First-principles data

Task: estimate the ωB97X-D3(BJ) result for the gas-phase reaction InCl₂I + HI → InClI₂ + HCl.
Answer: interatomic distance R(In-I) of the newly created bond in the first product 2.59 Å, In-I Mayer BO (bond formed, product 1) 1.12, Hirshfeld charge q(In) in the first product 0.50 e, length of the new hydrogen–chlorine bond in the second reaction product 1.28 Å and Mayer bond order (MBO) of the newly formed H–Cl bond in the second product 0.99